First-principles data

Compound & Space group & Method & Result \\
\hline
GdBiO2Br2 & P4mm & r2SCAN+rVV10 & DOS effective mass md* of the conduction band 0.30 mₑ; effective density of states in the conduction band at 300 K 4.2e+18 per cm³; splitting between the lowest CB and the next like-spin CB 1.01 eV; hole eff. mass 1.7 mₑ; hole density-of-states effective mass 5.5 mₑ; 300 K effective density of valence-band states NV 3.2e+20 per cm³ \\
NaMoSi2O6 & C2/c & r2SCAN+U & DOS effective mass md* of the conduction band 4.5 mₑ; effective density of states in the conduction band at 300 K 2.4e+20 per cm³; splitting between the lowest CB and the next like-spin CB 0.01 eV; hole eff. mass 7.1 mₑ; hole density-of-states effective mass 12 mₑ; 300 K effective density of valence-band states NV 1e+21 per cm³ \\
K2TlCdF5 & Immm & r²SCAN & DOS effective mass md* of the conduction band 1.1 mₑ; effective density of states in the conduction band at 300 K 3e+19 per cm³; energy distance from the lowest conduction band to the next 0.44 eV; hole eff. mass 1.9 mₑ; hole density-of-states effective mass 6.8 mₑ; 300 K effective density of valence-band states NV 4.4e+20 per cm³ \\
AuPClF3 & No. 62 & r2SCAN+rVV10 & DOS effective mass md* of the conduction band 1.6 mₑ; effective density of states in the conduction band at 300 K 4.9e+19 per cm³; energy distance from the lowest conduction band to the next 0.00 eV; hole eff. mass 1.2 mₑ; hole density-of-states effective mass 2.7 mₑ; 300 K effective density of valence-band states NV 1.1e+20 per cm³ \\
chromium trioxide & No. 15 & r2SCAN+rVV10 & DOS effective mass md* of the conduction band 19 mₑ; effective density of states in the conduction band at 300 K 2e+21 per cm³; energy distance from the lowest conduction band to the next 0.00 eV; hole eff. mass 4.9 mₑ; hole density-of-states effective mass 8.9 mₑ; 300 K effective density of valence-band states NV 6.7e+20 per cm³ \\
Ag4ZrS4 & I-42m & r²SCAN & DOS effective mass md* of the conduction band 0.49 mₑ; effective density of states in the conduction band at 300 K 8.7e+18 per cm³; energy distance from the lowest conduction band to the next 1.15 eV; hole eff. mass 1.9 mₑ; hole density-of-states effective mass 4.9 mₑ; 300 K effective density of valence-band states NV 2.7e+20 per cm³ \\
CsSn & No. 142 & r²SCAN & DOS effective mass md* of the conduction band 0.43 mₑ; effective density of states in the conduction band at 300 K 7e+18 per cm³; energy distance from the lowest conduction band to the next 0.00 eV; hole eff. mass 1.0 mₑ; hole density-of-states effective mass 0.90 mₑ; 300 K effective density of valence-band states NV 2.1e+19 per cm³ \\
RbFeBP2O8(OH) & No. 14 & r2SCAN+U & DOS effective mass md* of the conduction band 29 mₑ; effective density of states in the conduction band at 300 K 4e+21 per cm³; splitting between the lowest CB and the next like-spin CB 0.01 eV; hole eff. mass 8.9 mₑ; hole density-of-states effective mass 10 mₑ; 300 K effective density of valence-band states NV 8.1e+20 per cm³ \\
CoMoO3(SeO3)·H2O & P-1 & r2SCAN+U & DOS effective mass md* of the conduction band 12 mₑ; effective density of states in the conduction band at 300 K 9.9e+20 per cm³; splitting between the lowest CB and the next like-spin CB 0.01 eV; hole eff. mass 15 mₑ; hole density-of-states effective mass 8.8 mₑ; 300 K effective density of valence-band states NV 6.6e+20 per cm³ \\
CsCuPaTe3 & No. 63 & r2SCAN+rVV10 & DOS effective mass md* of the conduction band 11 mₑ; effective density of states in the conduction band at 300 K 9.2e+20 per cm³; splitting between the lowest CB and the next like-spin CB 0.00 eV; hole density-of-states effective mass 23 mₑ; 300 K effective density of valence-band states NV 2.7e+21 per cm³; separation of the two highest valence bands in the VBM spin channel 0.00 eV \\
RbAcF4 & P4/mmm & r²SCAN & DOS effective mass md* of the conduction band 0.52 mₑ; effective density of states in the conduction band at 300 K 9.5e+18 per cm³; energy distance from the lowest conduction band to the next 1.12 eV; hole eff. mass 4.6 mₑ; hole density-of-states effective mass 5.8 mₑ; 300 K effective density of valence-band states NV 3.5e+20 per cm³ \\
NpHBr2 & No. 194 & r2SCAN+rVV10 & DOS effective mass md* of the conduction band 16 mₑ; effective density of states in the conduction band at 300 K 1.6e+21 per cm³; splitting between the lowest CB and the next like-spin CB 0.00 eV; hole eff. mass 16 mₑ; hole density-of-states effective mass 21 mₑ; 300 K effective density of valence-band states NV 2.5e+21 per cm³ \\